First-principles data

- H_i defect in amorphous In-Nb oxide, cation ratio In:Nb = 5:1, mean over sites: HISS (remark: a learned potential made the glass; not checked against measurements; leaves out levels buried in the valence band, so may be too shallow; some of its traps are shallow in r2SCAN, and may ionise in a larger cell) filled Kohn-Sham defect level relative to the conduction band minimum, charge -1, as a hydroxyl beside two trapped electrons -1.78 eV